DFT results

1. cubic PdSr (#225): r2SCAN+rVV10 formation energy per atom -0.37 eV/atom
2. rhombohedral Fe7Rh6 (#148): r2SCAN formation energy per atom -0.05 eV/atom
3. orthorhombic In2LiN4Sb (#31): r2SCAN+rVV10 formation energy per atom -0.13 eV/atom
4. orthorhombic NiO8Rh3 (#69): r2SCAN formation energy per atom -0.91 eV/atom